AgNa5O4 (C2/m); r2SCAN meta-GGA; distance to the next valence band: 0.00 eV
Ba2SiTe5 (Cm); HSE06 hybrid DFT; calculated least direct gap: 0.93 eV; calculated band gap with spin-orbit coupling: 0.74 eV; calculated least direct gap with spin-orbit coupling: 0.92 eV
Ir4MnY2Ge3 (P-4m2); r2SCAN meta-GGA; formation energy: -0.82 eV/atom
RbAuPaTe3 (Cmcm); r2SCAN+rVV10; formation energy: -0.97 eV/atom
Sr3CaGa (P42/mnm); r2SCAN meta-GGA; formation energy: -0.18 eV/atom
Pt6Ir2Rh (Fmmm), 193Ir Mössbauer spectrum; r2SCAN meta-GGA; isomer shift against Ir metal (Ir): -0.40 mm/s
CoO2F2 (P2/c); r2SCAN+U+rVV10; energy above hull: 8 meV/atom; density: 3.15 g/cm³
CrSbP2O8 (P2_1/m); HSE06 hybrid DFT; calculated least direct gap: 4.09 eV; calculated band gap with spin-orbit coupling: 4.08 eV
BaLuAgTeS2 (P21/m); r2SCAN+rVV10; field gradient Vzz (Ag): 1.82 ×10²¹ V/m²; field gradient's asymmetry (Ag): 0.09; field gradient Vzz (Ba): 1.35 ×10²¹ V/m²; field gradient's asymmetry (Ba): 0.74; quadrupole coupling size (Ba): 7.68 MHz; highest NQR line (Ba): 4.18 MHz
RuU3Cs2O12 (R-3m); r2SCAN meta-GGA; quadrupole coupling size (Ru): 93.7 MHz; highest NQR line (Ru): 28.1 MHz
AlHf3N (Cmcm); r2SCAN meta-GGA (remark: metallic, and in good metals electrons carry most of the heat); electronic thermal conductivity by Wiedemann Franz at 300 K: 24 W/(m K); bulk over shear modulus: 1.52; longitudinal sound speed: 5.15 km/s; transverse sound speed: 3.05 km/s; mean sound speed: 3.38 km/s; Debye temperature: 394 K; minimum lattice thermal conductivity: 0.96 W/(m K)
Ba2Sb2Se5 (P2_1); r2SCAN+rVV10; energy above hull: 3 meV/atom; cohesive energy: 3.88 eV/atom; density: 5.37 g/cm³; formation energy with spin-orbit coupling: -1.260 eV/atom
Mg5CaAs4 (P-3m1); r2SCAN meta-GGA; nearest neighbours (Mg–As): 2.62 Å; nearest neighbours (Ca–As): 3.07 Å
Co5Fe (C2/m); r2SCAN meta-GGA (remark: metallic, and in good metals electrons carry most of the heat); bulk over shear modulus: 2.57; longitudinal sound speed: 5.93 km/s; transverse sound speed: 3.00 km/s; mean sound speed: 3.37 km/s; Debye temperature: 451 K; minimum lattice thermal conductivity: 1.3 W/(m K)
In2Pt2RhY3Ge (Amm2); r2SCAN meta-GGA; mean Bader basin volume (Y): 14.9 Å³; mean Bader basin volume (Rh): 21.6 Å³; mean Bader basin volume (Pt): 28.0 Å³; mean Bader basin volume (In): 22.4 Å³; mean Bader basin volume (Ge): 19.4 Å³
Bi2ZnZr3Hf3 (P-62m); r2SCAN meta-GGA; mean interband ε2 from 800 to 2500 nm: 27